DFT results

(100) CoNi₃ surface (#139), film thickness 5.2 Å by PBEsol → mean distance to the nearest neighbour 2.411 Å, distance between the film's outermost nuclei 3.394 Å, shortest distance between two atoms 2.408 Å
FePd (R-3m), (11-20) surface, 5.3 Å film by PBEsol → mean distance to the nearest neighbour 2.488 Å, distance between the film's outermost nuclei 4.029 Å, shortest distance between two atoms 2.409 Å
(100) IrNiSi₂ surface (#31), film thickness 5.2 Å by PBE → mean distance to the nearest neighbour 2.311 Å, distance between the film's outermost nuclei 3.425 Å, shortest distance between two atoms 2.269 Å
(10-10) wurtzite indium(III) antimonide surface, film thickness 15.9 Å by PBEsol → mean distance to the nearest neighbour 2.803 Å, distance between the film's outermost nuclei 13.90 Å, shortest distance between two atoms 2.750 Å
(11-20) L11 CoPt surface (#166), film thickness 4.1 Å by PBE → mean distance to the nearest neighbour 2.504 Å, distance between the film's outermost nuclei 2.651 Å, shortest distance between two atoms 2.284 Å
Sn₃ZnO₄ (#38), ultrathin sheet, 1L nanosheet by PBE+D3(BJ) → mean distance to the nearest neighbour 2.106 Å, height between the outermost atoms 2.406 Å, lattice constant a 4.056 Å, lattice constant b 7.329 Å
(11-20) Mg₄CdS₅ surface (#160), film thickness 4.1 Å by PBE → mean distance to the nearest neighbour 2.384 Å, distance between the film's outermost nuclei 2.556 Å, shortest distance between two atoms 2.372 Å
(010) Ga₃AlP₃As surface (#8), film thickness 7.9 Å by PBE → mean distance to the nearest neighbour 2.370 Å, distance between the film's outermost nuclei 6.610 Å, shortest distance between two atoms 2.340 Å